DFT results

1. orthorhombic Na2CsAs in Pmmn, No. 59, neutral vacancy on the arsenic sublattice, supercell size: 32 atoms, reference: pure elements: r2SCAN+D3(BJ) formation enthalpy 3.32 eV
2. orthorhombic W2V2CN3 in Fmm2, No. 42, neutral vacancy on the nitrogen sublattice (next to 4 V and 2 W), supercell size: 24 atoms, reference: pure elements: r2SCAN formation enthalpy 3.52 eV
3. Ca2ScPd3As4 in P-4m2, neutral As vacancy (site 2 of 3), 40-atom cell, from the pure elements: r2SCAN formation enthalpy 0.38 eV
4. tetragonal ordered In0.25Ga0.75N in P-4m2, No. 115, neutral gallium-on-indium antisite, supercell size: 32 atoms, reference: pure elements: r2SCAN+D3(BJ) formation enthalpy -1.19 eV
5. orthorhombic AlIn4P3As2 in Imm2, No. 44, neutral aluminum-on-phosphorus antisite (next to 4 In), supercell size: 30 atoms, reference: pure elements: PBEsol (remark: doubtful: it relaxed to a cell whose proportions differ from the given one's by over 8%) formation enthalpy 2.63 eV
6. rhombohedral Sr4Te3 in R-3m, No. 166, neutral interstitial tellurium, Sr-rich case, periodic cell with 28 atoms: LDA (remark: doubtful: it includes the strain energy of another functional's geometry) formation enthalpy -0.60 eV
7. trigonal PtTaSSe3 in P3m1, No. 156, neutral selenium-on-sulfur antisite, supercell size: 24 atoms, reference: pure elements: r2SCAN+rVV10 formation enthalpy 0.43 eV
8. monoclinic FeCuI4 in C2, No. 5, neutral vacancy on the copper sublattice, supercell size: 36 atoms, reference: pure elements: BEEF-vdW (remark: doubtful: it includes the strain energy of another functional's geometry) formation enthalpy 0.61 eV
9. Y3Rh8Ga in Cm, neutral Rh vacancy (site 1 of 4), 36-atom cell, from the pure elements: SG4 (remark: doubtful: it includes the strain energy of another functional's geometry) formation enthalpy 1.46 eV
10. L10 CdPd, neutral cadmium-on-palladium antisite, Pd-rich case, periodic cell with 32 atoms: PBEsol formation enthalpy 1.93 eV
11. tetragonal InPd5Ge in P4/mmm, No. 123, neutral palladium-on-indium antisite, supercell size: 28 atoms, reference: pure elements: r2SCAN+rVV10 formation enthalpy 2.10 eV
12. La4RhPtTe2 in P2/m, neutral La vacancy (next to 2 Pt, 1 Rh and 3 Te), 32-atom cell, from the pure elements: PET-OMat-S (machine-learned potential) formation enthalpy 3.18 eV
13. ZrCoCu2 in I4/mmm, neutral Co-on-Cu antisite, 36-atom cell, from the pure elements: BEEF-vdW (remark: doubtful: it includes the strain energy of another functional's geometry) formation enthalpy -0.12 eV
14. NiPdTaTe3, neutral vacancy on the tantalum sublattice in a sheet, supercell size: 36 atoms, reference: pure elements: AM05 (remark: doubtful: it includes the strain energy of another functional's geometry) formation enthalpy 3.23 eV
15. cubic Sn4Cu3CaO12 in Im-3, No. 204, neutral vacancy on the copper sublattice, supercell size: 40 atoms, reference: pure elements: SevenNet-0 (machine-learned potential) formation enthalpy 1.92 eV
16. rhombohedral AlInCd3O6 in R3m, No. 160, neutral vacancy on the cadmium sublattice (site 3 of 3), supercell size: 33 atoms, reference: pure elements: PBEsol formation enthalpy 5.05 eV
17. hexagonal Al3TiZr2 in P6_3/mmc, No. 194, neutral aluminum-on-titanium antisite, supercell size: 36 atoms, reference: pure elements: r2SCAN+SOC formation enthalpy -1.05 eV
18. AsP, neutral vacancy on the arsenic sublattice in a sheet, P-rich case, periodic cell with 32 atoms: PBEsol (remark: doubtful: a missing or small moment may come from starting with too little spin, or none) formation enthalpy 2.85 eV
19. triclinic Pb7SeTe6 in P-1, No. 2, neutral selenium-on-tellurium antisite (site 2 of 3), supercell size: 28 atoms, reference: pure elements: WC formation enthalpy -0.33 eV
20. LaNiRuGe2 in I-4m2, neutral Ge-on-Ru antisite, 25-atom cell, from the pure elements: PET-OMAD-S (machine-learned potential) formation enthalpy 0.60 eV
21. rhombohedral Ga3Co2Fe3 in R3m, No. 160, neutral vacancy on the cobalt sublattice (8-fold site), supercell size: 48 atoms, reference: pure elements: PBEsol formation enthalpy 1.02 eV
22. tetragonal Zn7PdCa2 in P-4m2, No. 115, neutral palladium-on-zinc antisite (site 1 of 5), supercell size: 30 atoms, reference: pure elements: PET-OMat-S (machine-learned potential) formation enthalpy -0.76 eV
23. rhombohedral AgPd2B in R3m, No. 160, neutral vacancy on the silver sublattice, supercell size: 28 atoms, reference: pure elements: PBEsol formation enthalpy 1.27 eV
24. rhombohedral Al3Mo2V2 in R-3m, No. 166, neutral molybdenum-on-aluminum antisite (14-fold site), supercell size: 28 atoms, reference: pure elements: HSE06 (remark: doubtful: it includes the strain energy of another functional's geometry) formation enthalpy 0.68 eV